| compound | space group | system | theory | remark | result | expt. |
|---|---|---|---|---|---|---|
| Pd6Cu2Ge | P-62m | (10-10) surface, 6.3 Å film | HSE | doubtful: it includes the strain energy of another functional's geometry | γ_surf 1.3 J/m^2 | - |
| ordered Zr₀.₅Ti₀.₅N | P4mm, no. 99 | C_N (site 3 of 6), 1 out of 24 | r²SCAN+SOC | - | electronic density of states near the Fermi level (within about 0.4 eV) 0.388 states/eV per atom | - |
| cobalt phosphosulphide | Pmn2₁, no. 31 | (110) slab, thickness t = 13.3 Å | LDA | - | calculated band gap 0.0 eV | bulk CoPS (pyrite-type derivative, tetragonal): band gap 0.4 eV (298 K) |
| CuFeSe2 | P-42m | - | HSE | - | maximum site-projected spin moment 3.610 μ_B | - |
| Hf₂Ge | I4/mcm, no. 140 | Si_Ge, 1 out of 8 | r²SCAN | - | unit cell dimension a 6.600 Å; lattice constant c 5.264 Å; average bond length at the dopant site (10 nearest neighbors) 2.764 Å; ΔV/V (per-atom volumes) -0.431 % | - |
| andalusite (Al₂SiO₅) | - | As_Al (5-fold site), 1 out of 16 | HSE | - | calculated widest gap in the density of states around EF 4.311 eV; calculated highest occupied to lowest unoccupied eigenvalue gap 4.311 eV | undoped Al2SiO5 (andalusite, Pnnm): band gap 9.2 eV (300 K, normal-incidence specular reflectance) |
| Ta2Mo2Se5Te3 | P1 | neutral Mo vacancy (site 1 of 2), 24-atom cell | r²SCAN+rVV10 | - | electronic density of states near the Fermi level (within about 0.4 eV) 0.514 states/eV per atom | - |
| LiNbO2 | R3m | (11-20) surface, 10.1 Å film | r²SCAN+D3(BJ) | - | ionization potential 3.1 eV | - |
| Mg₃Pt₁₂Bi | P4/mmm, no. 123 | v_Pt⁰ (site 1 of 5), 32 atoms per supercell | GGA-PBEsol | - | electronic density of states near the Fermi level (within about 0.4 eV) 0.696 states/eV per atom | - |
| C1b MnRhSb | - | (110) slab, thickness t = 6.4 Å | WC | - | magnetic moment 1.4 μ_B/atom | - |
| TiAl3-type Pd3In | I4/mmm | - | BEEF-vdW | - | electronic density of states near the Fermi level (within about 0.4 eV) 0.519 states/eV per atom | - |
| ordered YTe₀.₅S₀.₅ | P6₃/mmc, no. 194 | (112̄0) slab, thickness t = 4.0 Å | r²SCAN+SOC | - | electronic density of states near the Fermi level (within about 0.2 eV) 0.749 states/eV per atom | - |
| AcLaTl2Te4 | P2/m | - | r²SCAN | - | orientationally averaged effective hole mass (harmonic average) 0.293 m_e; Hill shear modulus 16.44 GPa; VRH Young's modulus 41.54 GPa; VRH Poisson's ratio 0.263; polycrystalline P-wave velocity 2.755 km s⁻¹; vt (polycrystal) 1.562 km s⁻¹ | - |
| Zr₂PtAu₃ | P4mm, no. 99 | - | optB88-vdW | - | electronic density of states near the Fermi level (within about 0.4 eV) 0.429 states/eV per atom | - |
| ordered W₀.₇₅Mo₀.₂₅Se₀.₅Te₁.₅ | P6̄m2, no. 187 | Te_Se⁰, 36 atoms per supercell | HSE | - | calculated widest gap in the density of states around EF 0.885 eV; calculated highest occupied to lowest unoccupied eigenvalue gap 0.885 eV | - |
| Ir₂Co₄Pt | Imm2, no. 44 | (100) slab, thickness t = 5.2 Å | GGA-PBEsol | - | magnetic moment 1.1 μ_B/atom | - |
| TiRh₃ | Pm3̄m, no. 221 | (111) slab, thickness t = 8.8 Å | LDA | doubtful: it includes the strain energy of another functional's geometry | γ_surf 2.6 J/m^2 | - |
| CrMn2Al | P4/mmm | neutral Mn vacancy, 32-atom cell, from the pure elements | GGA-PBEsol | doubtful | E_form 1.6 eV | - |
| ZnIn₂ | Fm3̄m, no. 225 | - | r²SCAN | - | unit cell dimension a 6.543 Å | - |
| AlGa3N3P | Pm | - | SevenNet-l3i5 (machine-learned potential) | - | ΔEf -0.4 eV atom⁻¹ | - |
| strontium trisulfide | Aea2, no. 41 | (100) slab, thickness t = 16.9 Å | r²SCAN | - | conduction band minimum below the vacuum level 3.2 eV | - |
| ordered Sc₀.₃₇₅Ga₀.₃₇₅Al₀.₂₅N | P4̄, no. 81 | Ga_Sc⁰ (site 1 of 2), vs. pure elements, 32 atoms/cell | r²SCAN | - | E_form 2.3 eV | - |
| V7Co | I4/mmm | (100) surface, 6.2 Å film | r²SCAN | - | γ_surf 2.9 J/m^2 | - |
| ScSbTe | I4/mmm, no. 139 | Se_Te, 1 out of 10 | PET-MAD-S 1.6 (machine-learned potential) | - | substitution energy -0.6 eV | - |